Calculated properties

- Sc-Ir-Ga compound Sc₂Ir₃Ga [P3̄m1]: rev-vdW-DF2 density of states within about 0.4 eV of the Fermi level 0.184 states/eV per atom
- Ca-La-Sn compound Ca₂La₃Sn₃ [P6₃/mcm], point defect V(Sn) (q = 0), 32-atom cell: DFT (r2SCAN) (remark: doubtful: the average over energy may be far from the value at the Fermi level itself, and can even change the other way) density of states within about 0.4 eV of the Fermi level 0.555 states/eV per atom
- Sc₈AsP₃Sb₄ [I4/mmm]: r2SCAN+SOC density of states within about 0.4 eV of the Fermi level 0.132 states/eV per atom, energy of mixing from Sc2AsSb and Sc2PSb in the P4/mmm structure -0.395 meV/atom
- Sc-Ru-Co-Sn compound Sc₃RuCo₂Sn₃ [P6̄2m]: DFT (r2SCAN) density of states within about 0.4 eV of the Fermi level 0.699 states/eV per atom, spin polarisation near the Fermi level -32.76 %, largest spin moment on one atom 1.229 μB
- Rh-Ni-Al compound Rh₂Ni₅Al₇ [P2/m], point defect Al(Ni) (q = 0) (site 2 of 3), 28-atom cell: DFT (LDA) density of states within about 0.4 eV of the Fermi level 0.395 states/eV per atom
- Ti2As [P31m], neutral Ti vacancy (12-fold site), 54-atom cell: hybrid DFT (HSE06) density of states within about 0.4 eV of the Fermi level 0.504 states/eV per atom
- Sc2ZrGa2 [P4/mbm], Sn substituting for Ga, 1 in 12: DFT (LDA) density of states within about 0.4 eV of the Fermi level 1.142 states/eV per atom
- 2H-TaS₂, point defect Hf(Ta), 7.14% Hf: HSE06+D3(BJ) (remark: doubtful: the cells may differ in a second way, such as a distortion that only some of them made, so their differences needn't come from the stated change) density of states within about 0.4 eV of the Fermi level 0.360 states/eV per atom